When AuGaTe$_2$ (I$\bar{4}$2d) is calculated with r²SCAN, the formation energy is -0.27 eV/atom.
We ran r²SCAN on NaLaO$_2$ (R$\bar{3}$m) and found that its volume is 16.1 Å³/atom.